Calculated properties

Ge, S-Sn pair (S_Ge–Sn_Ge), spin-polarized, total moment 0 μB at charge state +2 and 1 μB at charge state +1
functional: HISS
remark: this method missed its lab check
transition level ε(+1/+2) measured from the VBM: 0.54 eV
transition level ε(+1/+2) measured down from the CBM: 0.53 eV

Ru₂Si [Pnma], freestanding [010]-oriented nanowire, 0.93 nm in diameter,, modeled as a periodic Ru₁₄Si₇ cell of 21 atoms
functional: RPBE on rescaled r2SCAN geometries
remark: functionals differ widely on its moments
electronic density of states at the Fermi energy, N(E_F): 1.02 states/(eV atom)

fluorinated wurtzite ZnO(101̄0) with 11.9 F per nm², surface Zn atom (bonded to 2 F and O, and to F of the adsorbate; 1.1 Å below the adsorbate-free surface's top heavy atom) beside reacted WF6 (split into F5W (on O and Zn) and F (on Zn)), θ = 0.75 nm⁻²
functional: PBEsol ΔSCF on r2SCAN+rVV10 geometries
remark: its lab check passed, but had no case like this; the surface is metastable, as it has a lower form; its calibration, in a metal, may not carry over; other products may be lower
Zn 2p3/2 binding energy (referenced to the vacuum level of the adsorbate-free surface, calibrated to one measured line): 1028.06 eV

OsSi [Pm-3m], rearranged defect that began as N on Os's site
functional: PBEsol + defect scattering theory
remark: not checked against measurements; a host atom left its site as it relaxed; spin-orbit coupling would change it; another form has nearly the same energy
residual resistivity increase per at.% of defects, dilute limit: 26.3 μΩ cm per at.%

monoclinic HfO₂ [P2₁/c], W in an interstitial position (Wᵢ), spin-polarized, total moment 1 μB at charge state +1 and 0 μB at charge state 0
functional: HISS + one-dimensional multiphonon theory with HSE06 coupling
remark: the spin is unsure; other routes probably dominate; such values missed their lab check badly, and real capture can be far faster
direct nonradiative multiphonon electron capture cross section at T = 300 K, initial charge state +1: 5.6e-15 cm²

a-In-Ga-O (cation ratio In:Ga = 1:5), Ga atom (bonded to 4 O; 2.72 Å from the defect) at an O vacancy (charge +2; the missing O was bonded to 2 Ga; nearest metals Ga at 2.7 Å, Ga at 2.7 Å, Ga at 2.9 Å, Ga at 2.9 Å and Ga at 3.4 Å)
functional: r2SCAN
remark: not checked against measurements; a learned potential made the glass; includes a lasting rearrangement of the glass; without the cell's charged background, about 0.2 eV higher per unit of positive charge; with the core hole its sign may differ
Ga 1s BE shift (initial state only) vs. mean Ga BE of the defect-free film: -0.27 eV
ΔE_B(Ga 1s, initial state) with respect to the same site in the defect-free cell: -0.20 eV

Cl migration toward the Si-terminated (101̄2) face of TaSi₂ from below, 1.0 chlorine atoms per square nanometer, reaching the best surface site from the best buried site no deeper than 2.15 Å
functional: rev-vdW-DF2
remark: not checked against measurements; a host atom moved far off its site; metastable, as a structure with a displaced host atom lies over 1 eV lower; the saddle leads to a state with a displaced host atom; not the effective barrier, as the route passes a lower minimum that would trap the atom
energy of the saddle point relative to the starting site, without zero-point energy: 0.14 eV

clean MgO(100) surface, etch step CCl4(g) → CCl3 (on 2 Mg) + Cl (on 2 Mg), where the CCl3 is held only through its Cl, with no bond from its C to the surface (CCl4 breaking its C-Cl bond), periodic slab with a lateral area of 1.41 nm²
functional: r2SCAN+rVV10
remark: a far lower form of the product probably exists
zero-point term in the energy of reaction, referenced to the separated reactants: -0.04 eV

polar Pca2₁ Hf₀.₅Zr₀.₅O₂ containing Zn on 3.12% of cation sites together with compensating O-site vacancies on 1.56% of O sites, (001)-oriented film at +2% biaxial strain, single Zr₁₆Hf₁₅ZnO₆₃ special quasirandom structure
functional: r2SCAN+rVV10
average bond length of Zn: 2.084 Å

4H-CSi [P6₃mc], P-P pair (P_C–P_Si), 4H polytype, charge +1, spin 1/2, on the hexagonal site of C and the quasi-cubic site of Si, about Cs symmetry, nucleus: Si with 4 C at 1.87 to 1.91 Å, 3.11 Å from the atom with the most spin, mean of 2 alike
functional: HSE06
remark: this charge is never the stable one
spin density integrated over the atom's Voronoi cell: 0.013 electrons
s-orbital spin population in the atom's PAW sphere: 0.002 electrons
p-orbital spin population in the atom's PAW sphere: 0.003 electrons
d contribution to the site's PAW-sphere spin magnetisation: 0.002 electrons

alpha-Al2O3 [R-3c], Cd on Al's site, charge 0, spin 1/2, about C1 symmetry, nucleus: Al with 6 O at 1.84 to 1.97 Å, 1.89 Å from the atom with the most spin
functional: HSE06
remark: the isotropic part lacks core polarization
smallest-magnitude principal value of the ²⁷Al hyperfine tensor: -8.55 MHz
principal ²⁷Al hyperfine coupling of second-largest magnitude: -9.25 MHz
largest-magnitude principal value of the ²⁷Al hyperfine tensor: -9.95 MHz

Ti2CN [I41/amd], Cl migration by the interstitial mechanism, at rest Cl takes a site of C and pushes that atom out
functional: PBEsol on rescaled r2SCAN geometries
remark: not checked against measurements; the lowest interstitial has a host atom off its site, which may take a high barrier to reach; in the undisturbed crystal it would dissolve less, bind to vacancies much more strongly and perhaps move faster; the small cell strains the interstitial, raising its energy; the small cell strains the saddle, raising its energy; a lower path may have been missed; reaching this path from the most stable site may cost more
migration barrier for 3D diffusion without ZPE correction: 4.63 eV
3D diffusion barrier with r2SCAN zero-point correction: 4.62 eV

β-Ga₂O₃, Ge-O pair (Ge_Ga–Oᵢ), charge 0, spin 1/2, on the Ga site with 4 O at a mean 1.84 Å, about C1 symmetry, nucleus: Ga with 4 O at 1.83 to 1.86 Å, 2.64 Å from the atom with the most spin
functional: DD-PBE0 on HSE06 geometries
remark: this charge is never the stable one; the isotropic part lacks core polarization
isotropic hyperfine parameter a(⁶⁹Ga): -36.7 MHz
anisotropic part (A∥ − a_iso)/2 of the ⁶⁹Ga hyperfine interaction: -0.69 MHz

amorphous Ga-Zn oxide (Ga:Zn = 1:2), O atom (bonded to 2 Ga and 1 Zn; 3.05 Å from the defect) at an O vacancy (charge +2; the missing O was bonded to 3 Zn; nearest metals Zn at 1.8 Å, Zn at 1.9 Å, Ga at 3.0 Å, Ga at 3.1 Å and Ga at 3.2 Å)
functional: r2SCAN
remark: not checked against measurements; a learned potential made the glass; includes a lasting rearrangement of the glass; without the cell's charged background, about 0.2 eV higher per unit of positive charge; with the core hole its sign may differ
O 1s BE shift (initial state only) vs. mean O BE of the defect-free film: 0.29 eV
ΔE_B(O 1s, initial state) with respect to the same site in the defect-free cell: 0.18 eV

cubic Sc₂O₃ [Ia3̄, no. 206], substitutional Na on the Sc site, 8a site, CN = 6 (O), d_avg = 2.12 Å
functional: HSE06
remark: a further charge may be stable
maximum stable charge state: 2 e
lowest thermodynamically stable charge state: -2 e

a-Ga-Zn-O (cation ratio Ga:Zn = 2:1), Zn atom (bonded to 5 O at 1.87 to 2.40 Å), melt-quench model no. 3, without defects
functional: LAK on r2SCAN geometries
remark: such values missed their lab check; a learned potential made the glass
⁶⁷Zn NQCC (C_Q): -27.4 MHz

GaInO₄Zn [P2/m], W-Zn pair (W_In–Zn_Ga), cations ordered, In site, first shell of 6 O with mean distance 2.19 Å, m_tot = 1 μB at q = +1 and 2 μB at q = 0, metastable (not lowest-energy) state at q = +1
functional: HISS
remark: such values missed their lab check
vertical optical ionization energy, electron to the conduction band, initial charge state 0: 1.78 eV
vertical photoluminescence energy for hole capture at charge 0: 2.27 eV

clean nickel (111) surface, ordered monolayer of the phosphonic acid C8H19O3P (R-PO(OH)2 → RPO3* + H2, R = octyl)
functional: r2SCAN+rVV10 on rev-vdW-DF2 geometries
remark: this kind of calculation missed its lab check
energetically most favorable coverage on a per-molecule basis (out of 3.21, 3.85 and 4.81): 4.81 molecules/nm²

Ru [P63/mmc], cleavage through a sheet of interstitial H in the (0001) plane, 5.26 H per nm² or 1 per 3 primitive cells of the plane, neutral cell, cut between atomic planes 2.13 Å apart
functional: r2SCAN
remark: not checked against measurements
Griffith work of fracture after relaxation (both fracture surfaces together): 4.85 J m-2

a-InGaZnO (In:Ga:Zn = 4:1:1), O atom (bonded to 3 In and 1 Ga at 1.87 to 2.54 Å), melt-quench model no. 7, without defects
functional: LAK on r2SCAN geometries
remark: such values missed their lab check; a learned potential made the glass
¹⁷O NMR quadrupolar coupling parameter C_Q: -2.52 MHz

tmeda adsorbed on Al-terminated Ni2Al3(10-11), tmeda: tetramethylethylenediamine
functional: r2SCAN+rVV10//rev-vdW-DF2
remark: the same calculation in rev-vdW-DF2 missed its lab check on binding energies
Gibbs free energy change on adsorption (harmonic) at 200 °C and 10 Pa: -0.21 eV
Gibbs free energy change on adsorption (harmonic) at 300 °C and 10 Pa: 0.09 eV
Gibbs free energy change on adsorption (harmonic) at 400 °C and 10 Pa: 0.39 eV

Cl-terminated Si₀.₅Ge₀.₅(100)-(2×1) (one Cl per dimer atom), one impact of a neutral 50 eV Ar atom, incident at 75° from the normal, on a line that passes 1.85 Å from Cl 1.9 Å above the top and 1.08 Å from Cl 2.0 Å above the top, slab at 0 K
functional: r2SCAN molecular dynamics
remark: not checked against measurements; the error in the total energy is over a tenth of the energy lost; one trajectory, not a mean
reflected Ar kinetic energy: 43.10 eV
fraction of incident energy retained by the reflected Ar: 86.2 %

Al(CH₃)ClI* → Al(CH₃)Cl* + I* on Al/Cu-terminated η2-CuAl(001) (axes b < c < a)
functional: RPBE//rev-vdW-DF2
forward activation barrier from the adsorbed reactant: 0.53 eV
apparent activation barrier, referenced to the gas-phase reactant: -0.74 eV

dissociation of adsorbed CH₃CH₂I into adsorbed CH₂CH₂I and H on F-precovered Mo(110) (10.7 F atoms per nm²), simulation cell of 1.12 nm² in the surface plane
functional: r2SCAN+rVV10//rev-vdW-DF2
remark: not checked against measurements; the layer rearranges into a higher form than its reference, and a lower one may exist; an adsorbed state may be short-lived; the layer has a lower arrangement that the search missed
reaction energy for separately adsorbed reactants and products: -0.12 eV